First-principles data

PtTe2 (P-3m1) | rev-vdW-DF2 | electronic density of states near the Fermi level (within about 0.4 eV): 0.375 states/eV per atom